Calculated properties

Mn2S5Sc2 (No. 10) was studied in r²SCAN, where its ΔHf equals -1.71 eV per atom.
CInNi (No. 131) was studied in r²SCAN, where its ΔHf equals 0.72 eV per atom.
Within r²SCAN, Ge4Sn5 (No. 12) is found to have a ΔHf of 0.03 eV per atom.
Within r²SCAN, NiVY (No. 115) is found to have a ΔHf of -0.04 eV per atom.
Within r²SCAN, FeNb2 (No. 123) is found to have a ΔHf of 0.07 eV per atom.
Within r2SCAN+rVV10, RuSF2 (P21/m) is found to have a ΔHf of -1.33 eV per atom.
Al4Co2Pd (No. 139) was studied in r²SCAN, where its ΔHf equals -0.48 eV per atom.
Fe4LuSi2 (No. 58) (spin-restricted) was studied in r²SCAN, where its ΔHf equals -0.12 eV per atom.